Calculated properties

crystal & space group & system & method & result \\
\hline
Cr2 Na2 S6 Sb1 & C2/m, monoclinic & - & DFT-r2SCAN & mean atomic volume 20.6 A^3/atom \\
Au1 F6 Pt1 & P-1, triclinic & - & DFT-r2SCAN & formation energy -1.31 eV atom⁻¹ \\
anti-Ruddlesden-Popper Sr4P2O & I4/mmm & - & r2SCAN+rVV10 & elastic shear modulus 38.0 GPa; Young modulus 93.0 GPa; ν 0.22; mass per unit volume 3.90 g cm⁻³; hydrostatic bulk modulus 56.2 GPa; universal elastic anisotropy index 0.20 \\
Al3 Pt4 Sn1 Sr2 & P-4m2, tetragonal & - & DFT-r2SCAN & lightness (L*) 85; a* coordinate in CIELAB color space -3; b* 5; chroma (C*_ab) 6 \\
Co1 K2 O4 Si1 & Pca21, orthorhombic & - & r2SCAN+U & energy above the ground-state hull 0.0 meV per atom; mass per unit volume 3.29 g cm⁻³ \\
Nb1 Ru2 Sc1 & P4/mmm, tetragonal & - & DFT-r2SCAN & average QTAIM atomic volume of Sc 9.9 Å^3; average QTAIM atomic volume of Nb 13.0 Å^3; average QTAIM atomic volume of Ru 20.6 Å^3 \\
TiNb2Sb & Ama2 & - & DFT-r2SCAN & DOS at E_F 1.17 per eV per atom \\
Cu1 F6 Hg1 K1 & P312, trigonal & - & DFT-r2SCAN & energy above the ground-state hull 21 meV per atom; cohesive energy of the solid 3.15 eV atom⁻¹; mass per unit volume 4.61 g cm⁻³; E_form (SOC) -1.978 eV atom⁻¹ \\
Ca1 Ir1 Sn1 & Pnma, orthorhombic & - & DFT-r2SCAN & formation energy -0.64 eV atom⁻¹ \\
Ni1 Si1 Sr2 & R3m, rhombohedral & - & r2SCAN+rVV10 & EFG V_zz (Ni) 3.66 ×10²¹ V/m²; η_Q(Ni) 0.00; Ni quadrupolar coupling constant C_Q (absolute value) 14.3 MHz; highest zero-field quadrupole resonance frequency of the Ni nuclei 7.16 MHz; EFG V_zz (Si) 1.67 ×10²¹ V/m²; η_Q(Si) 0.00 \\
S3 V1 & P21/m, monoclinic & - & DFT-r2SCAN & average vanadium spin moment with its induced spin polarisation included 0.87 Bohr magnetons \\
Cu6 Sc5 Ti1 & Immm, orthorhombic & - & DFT-r2SCAN & average QTAIM atomic volume of Sc 11.6 Å^3; average QTAIM atomic volume of Ti 11.2 Å^3; average QTAIM atomic volume of Cu 21.4 Å^3 \\
Au3 Pd4 Sc2 & C2/m, monoclinic & - & DFT-r2SCAN & interband ε_2 at 0.5 eV 59; interband ε_2 at 0.75 eV 30; interband ε_2 at 1 eV 28; interband ε_2 at 1.25 eV 23; interband ε_2 at 1.5 eV 20; interband ε_2 at 2 eV 19 \\
In3 Sr1 Y5 & P63/mcm, hexagonal & - & DFT-r2SCAN & magnetic moment per atom 0.19 Bohr magnetons per atom \\
Eu1 F6 V1 & R-3, rhombohedral & - & r2SCAN+U & Eu 5d electron count per atom (filled states) 0.8; centroid of the occupied Eu 5d PDOS (E_F = 0) -5.39 eV; Eu 4f electron count per atom (filled states) 6.3; centroid of the occupied Eu 4f PDOS (E_F = 0) -1.04 eV; V 3d electron count per atom (filled states) 2.8; centroid of the occupied V 3d PDOS (E_F = 0) -3.16 eV \\
CsK2Au3As2 & R-3m & - & r2SCAN+rVV10 shifted to the HSE06 gap & RI at 589 nm (polarization ⊥ c) 4.10; refractive index n_c at 589 nm 3.39 \\
Ba2CeUO6 & I4/m & - & r2SCAN+U & mean atomic volume 17.4 A^3/atom \\
Ca1 Cu1 Ge3 Sr1 & Fmmm, orthorhombic & - & DFT-r2SCAN & interband ε_2 at 0.5 eV 18; interband ε_2 at 0.75 eV 20; interband ε_2 at 1 eV 11; interband ε_2 at 1.25 eV 11; interband ε_2 at 1.5 eV 11; interband ε_2 at 2 eV 19 \\
La1 Ru3 Ta2 & P4/mmm, tetragonal & - & DFT-r2SCAN & volume-normalised absorption cross-section of a small spherical particle in water over 400–700 nm 9.1 μm²/μm³; volume-normalised absorption cross-section of a small spherical particle in water over 700–1350 nm 3.8 μm²/μm³ \\
As1 Se1 Te2 Y4 & P2/m, monoclinic & - & r2SCAN+rVV10 & interband ε_2 at 3 eV 4.2; interband ε_2 at 5 eV 9.2 \\
Ag2 Mg3 Sr1 & P6/mmm, hexagonal & - & DFT-r2SCAN & Fermi-level DOS projected onto Sr 4d orbitals (per eV per Sr atom) 0.72; Fermi-level DOS projected onto Ag 4d orbitals (per eV per Ag atom) 0.026 \\
Y3CrO6 & R-3 & - & r2SCAN+U & magnetic moment per atom 0.30 Bohr magnetons per atom \\
Cs1 Cu1 Hf1 S1 Se2 & Cmcm, orthorhombic & - & r2SCAN+rVV10 & mean net atomic charge of Cs from Bader analysis 0.80 e; mean net atomic charge of Cu from Bader analysis 0.40 e; mean net atomic charge of Hf from Bader analysis 2.13 e; mean net atomic charge of Se from Bader analysis -1.09 e; mean net atomic charge of S from Bader analysis -1.15 e \\
ordered Cd0.5Zn0.5SnSb2 & I-4, tetragonal & 121Sb nuclear gamma resonance (NGR) spectrum & r2SCAN+rVV10 & isomer shift at Sb nuclei (InSb standard) -0.04 mm/s; Sb quadrupole coupling constant 11.08 mm/s; EFG V_zz (Sb) -25.3 ×10²¹ V/m²; η_Q(Sb) 0.66 \\